Relaxed structures from a DFT study of these cases:
- a P vacancy with added F near the interface of Al2O3 on In-terminated InP(001)
- a P vacancy near the interface of Al2O3 on In-terminated InP(001)

They can include metastable forms and reference structures, such as a clean host or a free molecule. Learned potentials proposed many of the starting structures, and made any amorphous part.

A periodic cell (Al58FH2In56O98P47), relaxed in r2SCAN:
262
Lattice="11.8136 0 0 0 11.8136 0 0.3338 0.4991 31.6408" pbc="T T T"
In 0.499 0.135 0.063
In 8.983 3.052 0.143
O 7.902 10.853 0.09
In 2.752 3.307 0.209
In 11.495 6.297 0.154
In 6.072 0.035 0.418
In 8.926 9.234 0.904
In 2.936 9.085 0.999
P 4.525 4.739 1.549
P 7.424 1.766 1.705
P 10.3 4.637 1.695
P 1.557 1.705 1.816
P 1.364 7.394 1.839
P 7.327 7.478 1.764
P 10.656 10.77 1.866
P 4.567 10.625 2.038
In 5.912 3.266 3.148
In 8.981 0.297 3.215
In 11.842 3.187 3.191
In 3.076 6.061 3.223
In 8.862 6.083 3.254
In 0.06 9.095 3.319
In 2.993 0.322 3.386
In 5.994 8.977 3.375
P 1.573 4.598 4.703
P 7.407 4.623 4.747
P 10.385 7.56 4.726
P 7.528 10.55 4.7
P 4.568 1.759 4.753
P 10.397 1.757 4.762
P 4.447 7.562 4.794
P 1.579 10.54 4.797
In 6.03 0.207 6.192
In 11.876 0.227 6.21
In 3.046 3.169 6.24
In 8.914 3.188 6.243
In 0.097 6.097 6.183
In 5.975 6.105 6.247
In 8.957 9.066 6.223
In 3.034 9.081 6.286
P 1.568 1.678 7.701
P 7.481 1.672 7.72
P 4.529 4.621 7.737
P 10.423 4.65 7.705
P 1.557 7.563 7.705
P 7.47 7.593 7.706
P 10.433 10.535 7.704
P 4.551 10.559 7.71
In 3.055 0.212 9.186
In 8.969 0.199 9.191
In 6.034 3.161 9.217
In 11.902 3.155 9.177
In 3.046 6.1 9.186
In 8.95 6.122 9.198
In 11.895 9.036 9.18
In 6.005 9.064 9.198
P 1.564 10.519 10.637
P 4.533 1.696 10.67
P 10.455 1.665 10.673
P 1.552 4.649 10.659
P 7.525 4.629 10.724
P 4.553 7.537 10.669
P 10.45 7.556 10.696
P 7.502 10.524 10.668
In 6.056 0.238 12.118
In 3.014 3.161 12.118
In 3.03 9.014 12.073
In 9.089 3.195 12.206
In 6.016 6.084 12.211
In 11.895 6.058 12.21
In 8.957 9.027 12.15
In 11.908 11.971 12.158
P 4.566 10.466 13.469
P 1.571 1.675 13.567
P 7.516 1.756 13.588
P 1.538 7.618 13.647
P 10.387 10.513 13.645
P 4.454 4.619 13.684
P 7.582 7.498 13.685
P 10.648 4.507 13.818
In 3.145 12.009 14.873
In 6.09 9.123 14.979
In 8.973 0.291 15.085
In 5.985 3.136 15.11
In 3.074 6.24 15.104
In 9.074 5.971 15.184
In 11.833 9.032 15.161
In 0.481 3.099 15.469
P 1.478 10.756 16.366
P 4.665 1.451 16.472
P 4.675 7.618 16.514
P 7.334 10.746 16.476
P 7.491 4.538 16.646
P 10.462 1.621 16.675
F 1.764 5.674 16.763
P 10.554 7.41 16.759
In 2.826 2.911 17.447
In 3.027 9.169 17.497
In 8.875 9.103 17.578
In 6.402 6.397 17.956
In 0.31 0.374 18.209
In 8.897 2.947 18.177
O 1.481 8.072 18.366
In 6.04 0.341 18.45
In 0.492 6.298 18.488
O 7.336 8.091 18.612
O 1.462 1.993 18.781
O 4.194 3.371 19.038
O 7.766 1.394 19.134
H 9.602 4.053 19.303
O 2.637 10.235 19.329
O 8.58 10.259 19.366
O 3.228 6.062 19.637
O 4.303 0.697 19.742
O 0.64 4.624 19.797
Al 1.27 9.103 19.756
O 5.589 10.241 19.789
Al 4.433 4.857 19.903
O 5.941 5.835 19.925
Al 7.103 9.295 19.908
O 11.349 9.352 19.968
Al 1.046 2.931 20.186
O 11.509 11.783 20.154
Al 10.042 10.685 20.342
Al 3.953 10.879 20.34
O 11.67 6.956 20.616
Al 4.275 2.274 20.668
Al 7.889 1.439 20.94
O 11.34 2.498 20.974
O 6.169 2.219 21.059
Al 2.978 6.842 21.14
O 2.191 8.378 21.098
O 2.486 2.944 21.208
O 9.457 0.47 21.338
Al 0.362 5.481 21.342
O 7.079 8.231 21.372
O 4.637 4.042 21.496
Al 6.094 6.719 21.501
Al 10.901 8.35 21.488
O 9.501 9.559 21.61
O 8.452 3.077 21.673
Al 11.302 0.832 21.822
O 3.149 10.664 22.009
Al 10.176 3.267 22.107
Al 6.6 3.695 22.07
O 2.01 5.646 22.098
O 4.441 6.919 22.12
O 7.209 11.978 22.109
O 4.185 1.225 22.3
O 10.845 4.893 22.362
O 1.172 0.907 22.549
O 6.822 5.451 22.516
Al 2.979 4.081 22.555
O 9.792 7.391 22.613
Al 2.092 9.281 22.638
Al 8.393 8.572 22.669
O 0.267 9.084 22.661
Al 5.856 1.097 22.772
Al 8.861 11.532 23.004
Al 2.797 12.164 22.975
O 10.756 11.484 23.235
O 10.895 2.289 23.409
O 6.396 2.697 23.527
Al 10.167 6.021 23.624
O 1.532 3.727 23.748
O 4.076 4.74 23.833
O 2.802 8.099 23.782
O 8.448 9.993 23.849
Al 0.968 2.042 23.951
Al 3.742 6.56 23.96
O 7.539 7.705 24.011
Al 11.69 10.23 23.979
O 8.712 1.139 24.132
Al 7.135 6.017 24.219
O 1.703 10.326 24.247
O 8.845 5.187 24.411
O 2.72 1.231 24.532
O 6.037 0.454 24.553
O 11.636 6.354 24.58
Al 7.208 1.767 24.772
O 5.242 6.845 24.839
Al 1.1 5.099 24.858
Al 10.197 1.629 25.07
Al 2.322 8.965 25.255
Al 8.101 8.956 25.282
O 11.987 1.431 25.398
Al 4.953 4.538 25.36
O 6.694 4.758 25.389
O 2.543 5.941 25.37
O 10.915 9.555 25.405
O 6.289 9.569 25.567
O 9.37 7.583 25.748
Al 8.427 4.131 25.875
Al 11.287 7.757 25.867
Al 3.628 1.379 26.049
O 10.123 3.314 25.955
Al 5.343 8.164 26.039
Al 6.01 11.25 26.021
O 4.547 2.948 26.106
O 7.724 2.504 26.229
O 0.971 4.27 26.438
O 1.169 8.302 26.384
O 3.661 8.734 26.36
O 9.656 0.46 26.456
O 4.498 11.793 26.724
O 8.521 9.72 26.89
Al 10.198 10.517 26.876
Al 0.691 0.965 26.978
O 4.442 5.308 26.99
Al 2.561 5.069 27.13
Al 11.339 3.578 27.224
O 11.031 6.518 27.186
Al 9.265 6.636 27.229
O 6.503 7.451 27.231
O 12.001 11.165 27.224
O 2.331 1.423 27.295
O 8.581 5.04 27.421
O 6.873 12.078 27.379
Al 8.36 1.282 27.564
Al 2.541 8.067 27.747
Al 4.765 3.625 27.872
O 11.481 1.982 28.028
O 1.872 6.405 28.098
Al 5.504 6.312 28.25
Al 7.605 8.854 28.247
O 3.023 3.773 28.352
O 10.76 9.416 28.407
Al 12.03 6.117 28.544
O 4.103 7.524 28.537
Al 5.341 12.136 28.519
O 4.841 2.049 28.597
O 6.109 4.612 28.628
O 6.034 9.681 28.616
O 8.521 2.665 28.739
O 8.79 7.466 28.653
O 11.622 4.414 28.809
O 1.952 9.509 28.849
Al 0.361 10.354 28.758
Al 3.024 1.9 28.924
Al 7.839 4.243 28.895
O 9.18 12.11 29.002
O 3.645 11.927 29.326
Al 10.623 1.211 29.406
Al 5.128 8.54 29.56
Al 9.969 8.392 29.668
O 11.425 7.095 29.797
O 8.43 9.534 29.756
O 6.084 7.081 29.916
O 11.761 11.7 29.889
Al 2.98 10.487 29.966
Al 8.02 11.206 29.979
O 6.419 12.02 30.005
O 1.708 2.14 30.135
Al 0.54 3.485 30.161
O 8.099 4.823 30.601
O 10.885 2.472 30.715
O 4.132 9.357 30.707
H 4.27 3.015 30.838
O 1.262 4.731 31.18
O 10.361 8.451 31.417
O 2.091 10.828 31.436
In 6.78 6.21 31.635

A periodic cell (Al58FH2In56O98P47, charge +1, net moment 1 μB), relaxed in r2SCAN:
262
Lattice="11.8136 0 0 0 11.8136 0 0.3338 0.4991 31.6408" pbc="T T T"
In 6.46 5.721 0.001
In 0.513 0.143 0.067
In 8.987 3.052 0.14
O 7.886 10.857 0.112
In 2.762 3.311 0.212
In 11.505 6.298 0.165
In 6.057 0.049 0.419
In 8.921 9.236 0.901
In 2.936 9.089 0.999
P 4.512 4.769 1.533
P 7.402 1.789 1.691
P 10.278 4.653 1.689
P 1.539 1.729 1.816
P 1.348 7.417 1.84
P 7.305 7.5 1.758
P 10.64 10.794 1.847
P 4.542 10.652 2.033
In 5.884 3.291 3.123
In 8.955 0.32 3.181
In 11.812 3.21 3.171
In 3.056 6.079 3.202
In 8.836 6.104 3.236
In 0.037 9.124 3.296
In 2.964 0.342 3.374
In 5.966 9.001 3.354
P 4.529 1.797 4.728
P 10.352 1.791 4.733
P 1.532 4.635 4.675
P 7.364 4.658 4.724
P 10.345 7.6 4.697
P 7.491 10.587 4.667
P 4.406 7.597 4.769
P 1.535 10.576 4.781
In 5.988 0.242 6.144
In 11.871 6.143 6.137
In 11.824 0.268 6.17
In 2.99 3.2 6.195
In 8.866 3.222 6.204
In 5.927 6.142 6.209
In 2.987 9.112 6.249
In 8.911 9.105 6.179
P 1.506 1.723 7.666
P 7.42 1.716 7.678
P 4.452 4.671 7.687
P 10.373 4.703 7.651
P 1.488 7.621 7.675
P 7.407 7.65 7.66
P 4.495 10.605 7.661
P 10.365 10.593 7.663
In 2.989 0.245 9.123
In 8.897 0.246 9.143
In 5.941 3.197 9.135
In 11.837 3.212 9.116
In 2.973 6.148 9.128
In 8.898 6.181 9.116
In 5.938 9.119 9.143
In 11.824 9.11 9.127
P 4.461 1.722 10.611
P 10.375 1.737 10.615
P 1.478 4.704 10.617
P 7.425 4.699 10.599
P 4.462 7.605 10.606
P 10.354 7.647 10.63
P 1.486 10.591 10.604
P 7.412 10.592 10.629
In 2.971 3.212 12.027
In 2.931 9.054 12.019
In 5.961 0.281 12.091
In 11.832 0.251 12.093
In 8.909 3.237 12.063
In 5.961 6.162 12.092
In 11.818 6.168 12.1
In 8.867 9.109 12.099
P 4.433 10.523 13.433
P 1.512 1.777 13.547
P 4.46 4.64 13.541
P 7.421 1.817 13.556
P 10.36 4.7 13.613
P 7.446 7.598 13.612
P 1.435 7.674 13.609
P 10.309 10.621 13.569
In 2.957 6.124 14.9
In 5.909 9.128 14.945
In 2.99 12.012 14.861
In 8.902 0.365 15.03
In 11.829 3.202 15.036
In 5.939 3.254 15.082
In 11.689 9.112 15.087
In 8.904 6.127 15.156
F 1.566 4.634 15.707
P 4.779 1.323 16.317
P 4.51 7.52 16.434
P 1.366 10.771 16.381
P 7.278 10.752 16.392
P 10.389 1.766 16.641
P 7.402 4.629 16.66
P 10.438 7.522 16.676
In 2.856 9.054 17.421
In 8.769 9.134 17.538
In 6.252 6.457 18.001
In 3.32 2.063 18.065
In 0.191 0.453 18.167
In 8.81 3.064 18.206
O 1.412 7.893 18.37
In 6.215 12.034 18.427
In 11.993 6.176 18.552
O 7.194 8.173 18.594
O 1.418 2.054 18.768
O 7.808 1.407 19.155
O 4.505 3.266 19.203
H 9.572 4.117 19.342
O 2.646 10.11 19.282
O 8.569 10.268 19.359
O 4.157 0.731 19.671
O 3.424 5.982 19.663
Al 1.267 8.96 19.748
O 5.62 10.352 19.826
O 0.733 4.609 19.978
Al 4.603 4.787 20.01
O 6.091 5.783 19.99
Al 7.101 9.317 19.956
O 11.377 9.332 20.012
O 11.496 11.784 20.094
Al 1.096 2.934 20.271
Al 10.061 10.657 20.341
Al 3.902 10.861 20.299
O 11.652 6.935 20.683
Al 4.394 2.228 20.834
Al 7.945 1.399 20.982
O 11.372 2.465 20.999
O 6.233 2.13 21.141
Al 3.072 6.781 21.132
O 2.22 8.286 21.091
O 2.592 2.898 21.238
O 9.5 0.443 21.349
O 7.102 8.235 21.394
Al 0.419 5.499 21.451
Al 10.907 8.339 21.534
O 4.739 3.985 21.614
Al 6.172 6.692 21.559
O 9.501 9.543 21.61
O 8.499 3.047 21.712
Al 11.332 0.807 21.827
O 3.121 10.617 21.95
Al 10.227 3.255 22.147
O 4.511 6.892 22.146
O 7.279 11.905 22.138
Al 6.676 3.648 22.153
O 2.098 5.643 22.153
O 4.264 1.067 22.321
O 10.88 4.881 22.432
O 1.212 0.888 22.545
Al 3.024 4.063 22.612
O 6.884 5.417 22.573
Al 2.12 9.22 22.613
O 9.805 7.389 22.66
Al 8.413 8.563 22.704
O 0.303 9.045 22.693
Al 5.932 1.004 22.84
Al 8.918 11.495 23.03
Al 2.807 12.074 23.015
O 10.81 11.444 23.215
O 10.939 2.26 23.433
O 6.447 2.631 23.582
Al 10.186 6.022 23.676
O 1.558 3.712 23.759
O 2.852 8.093 23.788
O 4.106 4.722 23.885
O 8.503 9.968 23.882
Al 1.006 2.018 23.963
Al 3.769 6.541 23.984
O 7.551 7.694 24.034
Al 11.746 10.219 23.995
O 8.768 1.103 24.159
O 1.776 10.343 24.218
Al 7.161 6.006 24.273
O 2.764 1.225 24.531
O 8.873 5.184 24.462
O 6.109 0.393 24.594
O 11.677 6.354 24.598
Al 7.268 1.715 24.828
Al 1.13 5.089 24.882
O 5.272 6.817 24.869
Al 10.238 1.622 25.107
Al 8.132 8.941 25.31
Al 2.378 8.974 25.252
O 12.027 1.399 25.41
Al 4.987 4.533 25.403
O 6.727 4.735 25.431
O 2.568 5.939 25.389
O 10.963 9.559 25.419
O 6.325 9.547 25.59
O 9.409 7.579 25.755
Al 8.461 4.117 25.91
Al 11.333 7.761 25.88
O 10.164 3.307 25.97
Al 3.655 1.378 26.067
O 4.575 2.941 26.137
Al 5.377 8.145 26.061
Al 6.043 11.215 26.074
O 7.773 2.487 26.266
O 1.216 8.314 26.376
O 3.704 8.74 26.366
O 9.691 0.456 26.493
O 1.003 4.261 26.457
O 4.526 11.792 26.743
O 8.555 9.715 26.908
Al 10.233 10.512 26.896
Al 0.719 0.962 27.004
O 4.466 5.306 27.018
Al 11.369 3.581 27.248
Al 2.587 5.07 27.154
O 11.07 6.528 27.2
Al 9.304 6.636 27.244
O 6.544 7.435 27.244
O 12.038 11.159 27.242
O 2.358 1.429 27.308
O 8.626 5.036 27.446
O 6.901 12.076 27.409
Al 8.39 1.277 27.605
Al 2.571 8.073 27.751
Al 4.789 3.626 27.903
O 11.506 1.984 28.046
O 1.899 6.413 28.109
Al 5.534 6.312 28.27
Al 7.636 8.848 28.266
O 3.046 3.778 28.38
O 10.785 9.42 28.424
O 4.133 7.529 28.538
Al 5.356 12.145 28.537
O 4.863 2.054 28.627
O 6.138 4.611 28.647
Al 12.061 6.126 28.565
O 6.062 9.677 28.614
O 8.824 7.467 28.665
O 8.553 2.669 28.774
O 11.643 4.423 28.825
Al 0.389 10.355 28.778
Al 3.043 1.906 28.943
Al 7.868 4.248 28.916
O 1.979 9.508 28.856
O 9.195 12.111 29.037
O 3.659 11.932 29.337
Al 10.64 1.216 29.425
Al 5.15 8.547 29.567
Al 9.994 8.394 29.685
O 11.455 7.111 29.809
O 8.451 9.534 29.777
O 6.108 7.09 29.923
O 11.779 11.705 29.898
Al 3 10.489 29.972
Al 8.026 11.204 30
O 6.425 12.014 30.015
O 1.724 2.149 30.149
Al 0.554 3.492 30.179
O 8.116 4.841 30.614
O 10.902 2.478 30.731
O 4.154 9.364 30.714
H 4.288 2.982 30.879
O 1.273 4.744 31.191
O 10.365 8.443 31.437
O 2.095 10.83 31.433

A periodic cell (Al58FH2In56O98P47), relaxed in r2SCAN:
262
Lattice="11.8136 0 0 0 11.8136 0 0.3338 0.4991 31.6408" pbc="T T T"
In 6.446 5.708 -0.002
In 0.496 0.134 0.066
In 8.981 3.051 0.146
O 7.896 10.855 0.094
In 2.75 3.3 0.21
In 11.497 6.294 0.158
In 6.065 0.036 0.419
In 8.918 9.231 0.901
In 2.931 9.084 1
P 4.52 4.736 1.542
P 7.417 1.766 1.703
P 10.294 4.636 1.694
P 1.549 1.704 1.817
P 1.36 7.392 1.84
P 7.32 7.477 1.761
P 10.649 10.768 1.861
P 4.56 10.626 2.036
In 5.902 3.265 3.144
In 8.973 0.295 3.208
In 11.831 3.185 3.188
In 3.072 6.055 3.217
In 8.854 6.082 3.251
In 0.052 9.094 3.314
In 2.983 0.318 3.385
In 5.986 8.975 3.37
P 4.557 1.758 4.746
P 1.566 4.594 4.693
P 7.397 4.622 4.741
P 10.377 7.558 4.718
P 7.52 10.548 4.69
P 10.387 1.754 4.755
P 4.439 7.559 4.785
P 1.569 10.536 4.792
In 6.019 0.204 6.179
In 11.863 0.224 6.203
In 3.028 3.16 6.234
In 8.902 3.184 6.234
In 0.093 6.097 6.168
In 5.964 6.104 6.24
In 8.947 9.064 6.212
In 3.023 9.073 6.276
P 1.556 1.666 7.698
P 7.466 1.668 7.706
P 4.504 4.625 7.72
P 10.424 4.644 7.681
P 1.543 7.562 7.697
P 7.461 7.593 7.694
P 10.42 10.533 7.694
P 4.539 10.553 7.692
In 3.038 0.185 9.179
In 8.953 0.196 9.178
In 6.004 3.158 9.186
In 11.89 3.15 9.167
In 3.023 6.095 9.181
In 8.962 6.124 9.166
In 11.885 9.042 9.171
In 5.99 9.065 9.183
P 4.51 1.686 10.64
P 10.442 1.655 10.656
P 1.532 4.644 10.656
P 7.519 4.628 10.655
P 4.529 7.546 10.652
P 10.447 7.557 10.683
P 1.55 10.503 10.651
P 7.484 10.523 10.656
In 6.025 0.236 12.096
In 2.981 3.125 12.1
In 6.043 6.097 12.133
In 2.998 8.981 12.098
In 8.952 9.029 12.127
In 9.045 3.19 12.152
In 11.87 6.052 12.211
In 11.909 11.992 12.162
P 4.508 10.5 13.455
P 1.504 1.725 13.605
P 7.511 1.732 13.561
P 4.533 4.576 13.556
P 10.387 10.502 13.63
P 1.556 7.536 13.707
P 7.542 7.535 13.659
P 10.551 4.517 13.761
In 6.071 9.195 14.944
In 3.068 12.023 14.873
In 3.261 6.159 15.033
In 8.983 0.296 15.069
In 5.989 3.124 15.072
In 8.979 5.95 15.137
In 11.844 9.035 15.142
In 0.414 3.274 15.496
P 4.616 1.479 16.442
P 1.452 10.739 16.402
P 4.712 7.67 16.463
P 7.296 10.808 16.459
P 10.436 1.655 16.639
P 7.435 4.545 16.651
P 10.466 7.426 16.706
F 2.932 5.081 16.854
In 2.909 3.004 17.489
In 2.966 9.071 17.469
In 8.809 9.144 17.545
In 6.353 6.421 17.967
In 0.284 0.457 18.18
In 8.871 2.952 18.154
O 1.43 7.948 18.387
In 6.004 0.376 18.452
In 11.926 6.371 18.61
O 7.322 8.104 18.621
O 1.432 2.113 18.721
O 7.747 1.406 19.134
O 4.271 3.337 19.088
H 9.607 4.081 19.253
O 2.666 10.137 19.312
O 8.594 10.261 19.358
O 4.262 0.682 19.742
O 3.344 6.064 19.664
Al 1.278 9.052 19.75
O 0.627 4.689 19.833
O 5.604 10.258 19.802
Al 4.505 4.835 19.933
Al 7.111 9.308 19.92
O 6.02 5.805 19.954
O 11.367 9.349 19.998
O 11.519 11.802 20.126
Al 1.042 2.987 20.178
Al 10.055 10.696 20.332
Al 3.949 10.85 20.325
Al 4.279 2.257 20.686
O 11.57 6.95 20.673
Al 7.894 1.439 20.941
O 11.347 2.52 20.973
O 6.171 2.198 21.081
Al 3.02 6.83 21.144
O 2.161 8.331 21.113
O 2.489 2.964 21.198
O 9.471 0.482 21.328
Al 0.367 5.501 21.402
O 7.09 8.241 21.383
O 4.66 4.03 21.535
Al 6.12 6.718 21.52
Al 10.881 8.385 21.535
O 9.49 9.589 21.62
O 8.455 3.082 21.674
Al 11.313 0.845 21.81
O 3.133 10.646 21.989
Al 10.178 3.276 22.116
Al 6.602 3.693 22.087
O 2.027 5.658 22.112
O 4.468 6.931 22.146
O 7.227 11.972 22.113
O 4.187 1.203 22.308
O 10.841 4.902 22.4
O 1.181 0.913 22.543
O 6.832 5.45 22.544
Al 2.99 4.083 22.564
Al 2.09 9.266 22.637
O 9.784 7.422 22.657
Al 8.382 8.589 22.689
O 0.268 9.084 22.692
Al 5.865 1.089 22.773
Al 8.876 11.53 22.999
Al 2.793 12.143 22.982
O 10.77 11.487 23.222
O 10.904 2.291 23.408
O 6.403 2.691 23.538
Al 10.159 6.041 23.656
O 1.536 3.733 23.75
O 4.076 4.746 23.85
O 2.809 8.105 23.793
Al 0.976 2.044 23.95
O 8.454 10.003 23.866
Al 3.75 6.566 23.975
O 7.53 7.716 24.029
Al 11.703 10.25 23.994
O 8.726 1.138 24.131
Al 7.127 6.027 24.245
O 1.722 10.344 24.245
O 8.841 5.202 24.438
O 2.721 1.232 24.532
O 6.048 0.446 24.555
O 11.646 6.365 24.588
Al 7.22 1.758 24.775
Al 1.105 5.104 24.867
O 5.247 6.846 24.859
Al 10.203 1.635 25.073
Al 2.335 8.981 25.26
Al 8.105 8.964 25.296
O 11.992 1.428 25.396
Al 4.955 4.535 25.371
O 6.693 4.757 25.407
O 2.545 5.947 25.382
O 10.924 9.57 25.414
O 6.294 9.573 25.581
O 9.381 7.591 25.752
Al 8.426 4.132 25.886
Al 11.298 7.77 25.875
O 10.128 3.318 25.956
Al 6.011 11.253 26.027
Al 3.627 1.382 26.051
O 4.545 2.948 26.115
Al 5.349 8.169 26.054
O 7.731 2.501 26.232
O 0.974 4.272 26.444
O 1.179 8.316 26.387
O 3.669 8.745 26.367
O 9.66 0.465 26.461
O 4.499 11.798 26.727
O 8.528 9.724 26.902
Al 10.202 10.524 26.886
Al 0.692 0.972 26.982
O 4.444 5.309 26.999
Al 2.564 5.073 27.138
Al 11.34 3.584 27.23
O 11.039 6.526 27.19
Al 9.274 6.639 27.232
O 6.514 7.451 27.238
O 12.006 11.171 27.232
O 2.333 1.429 27.298
O 8.59 5.043 27.43
O 6.874 12.081 27.384
Al 8.362 1.284 27.568
Al 2.546 8.073 27.75
Al 4.766 3.628 27.881
O 11.481 1.987 28.031
O 1.877 6.412 28.104
Al 5.51 6.313 28.255
Al 7.613 8.854 28.257
O 3.024 3.777 28.361
O 10.766 9.419 28.413
Al 12.036 6.122 28.55
O 4.11 7.528 28.537
Al 5.342 12.142 28.522
O 4.842 2.053 28.604
O 6.114 4.612 28.633
O 6.043 9.679 28.624
O 8.524 2.667 28.742
O 8.799 7.468 28.658
O 11.622 4.419 28.813
Al 0.367 10.359 28.764
Al 3.024 1.904 28.929
Al 7.844 4.245 28.901
O 1.957 9.513 28.853
O 9.181 12.11 29.006
O 3.646 11.93 29.328
Al 10.622 1.215 29.409
Al 5.132 8.541 29.566
Al 9.976 8.393 29.674
O 11.433 7.101 29.801
O 8.437 9.535 29.765
O 6.086 7.081 29.921
O 11.76 11.704 29.893
Al 2.984 10.489 29.97
Al 8.019 11.207 29.983
O 6.419 12.022 30.006
O 1.706 2.143 30.137
Al 0.538 3.487 30.165
O 8.1 4.824 30.605
O 10.883 2.475 30.717
O 4.134 9.358 30.71
H 4.268 2.992 30.849
O 1.262 4.733 31.182
O 10.361 8.446 31.424
O 2.089 10.828 31.436
